First-principles data

Within r²SCAN, tetragonal La3 Pd1 Zn2 (P4/mmm) is found to have a magnetic moment per atom of 0.03 μ_B/atom.
Within r²SCAN, cubic In1 Mn1 Ta6 (Pm-3) is found to have a magnetic moment per atom of 0.08 μ_B/atom.
Within r²SCAN, Fe3IrP2 (Pmc21) is found to have a magnetic moment per atom of 0.00 μ_B/atom.
trigonal Co2 Ni1 (P-3m1) was studied in r²SCAN, where its magnetic moment per atom equals 1.43 μ_B/atom.
tetragonal Cu1 Fe1 Ga2 Ir4 (P4/mmm) was studied in r²SCAN, where its magnetic moment per atom equals 0.56 μ_B/atom.
Within r2SCAN+U, triclinic Mo17 O47 (P1) is found to have a magnetic moment per atom of 0.00 μ_B/atom.
Within r²SCAN, orthorhombic Cu2 O5 Y2 (Pna2_1) is found to have a magnetic moment per atom of 0.00 μ_B/atom.
Within r²SCAN, monoclinic Cr3 Pd7 (C2/m) is found to have a magnetic moment per atom of 0.00 μ_B/atom.
monoclinic Cl1 Mn2 O6 Sb3 (P2/c) was studied in r2SCAN+U+rVV10, where its magnetic moment per atom equals 0.00 μ_B/atom.
Within r2SCAN+U, rhombohedral Bi2 Mn1 O6 Zn1 (R3) is found to have a magnetic moment per atom of 0.00 μ_B/atom.
tetragonal Fe3 In2 La12 (I4/mmm) was studied in r²SCAN, where its magnetic moment per atom equals 0.00 μ_B/atom.
Within r2SCAN+U, Ca2NiRhO6 (P21/c) is found to have a magnetic moment per atom of 0.00 μ_B/atom.
Within r2SCAN+U, Na2Ce(CO3)(PO4) (P21/m) is found to have a magnetic moment per atom of 0.08 μ_B/atom.
Within r²SCAN, tetragonal Co2 Ni4 Sc1 (I4/mmm) is found to have a magnetic moment per atom of 0.76 μ_B/atom.
Within r2SCAN+U+rVV10, Sr2MnO3Br (P4/nmm) is found to have a magnetic moment per atom of 0.57 μ_B/atom.
Within r²SCAN, orthorhombic Ca2 Ga1 Ni9 (Cmmm) is found to have a magnetic moment per atom of 0.27 μ_B/atom.
orthorhombic manganese tungstate (MnWO4) (Cmcm) was studied in r2SCAN+U, where its magnetic moment per atom equals 0.00 μ_B/atom.
orthorhombic Cr1 Pu1 S3 (Pnma) was studied in r²SCAN, where its magnetic moment per atom equals 1.00 μ_B/atom.
monoclinic N6 Na3 Pu1 Th2 (C2/m) was studied in r²SCAN, where its magnetic moment per atom equals 0.08 μ_B/atom.
Ag4AuF5 (Immm) was studied in r²SCAN, where its magnetic moment per atom equals 0.00 μ_B/atom.
Within r2SCAN+U, cubic Ca3 Mn2 O12 V3 (Ia-3d) is found to have a magnetic moment per atom of 0.55 μ_B/atom.
rhombohedral Cs4 Pu3 S8 Sc1 (R-3m) was studied in r2SCAN+rVV10, where its magnetic moment per atom equals 0.94 μ_B/atom.
monoclinic neptunium(IV) selenite (Np(SeO3)2) (P2_1/c) was studied in r²SCAN, where its magnetic moment per atom equals 0.33 μ_B/atom.
orthorhombic Al3 Ga1 Y3 (Imm2) was studied in r²SCAN, where its magnetic moment per atom equals 0.13 μ_B/atom.
quadruple perovskite NaMn7O12 (Im-3) was studied in r2SCAN+U, where its magnetic moment per atom equals 1.30 μ_B/atom.
Within r²SCAN, tetragonal Co1 Mn1 N2 (I-42d) is found to have a magnetic moment per atom of 0.00 μ_B/atom.
Within r2SCAN+U, triclinic Fe2 O24 P6 Sb1 V3 (P1) is found to have a magnetic moment per atom of 0.06 μ_B/atom.
SrCr4S7 (P21) was studied in r²SCAN, where its magnetic moment per atom equals 0.00 μ_B/atom.
Within r²SCAN, orthorhombic C2 Mn1 Y2 (Pnma) is found to have a magnetic moment per atom of 0.00 μ_B/atom.
orthorhombic Ba1 Co1 In4 (Pmma) was studied in r²SCAN, where its magnetic moment per atom equals 0.00 μ_B/atom.
Within r2SCAN+U, K2Fe2NpO6 (Cm) is found to have a magnetic moment per atom of 0.00 μ_B/atom.
Within r2SCAN+U, monoclinic Ag1 Cu2 F8 Pd1 (C2/m) is found to have a magnetic moment per atom of 0.06 μ_B/atom.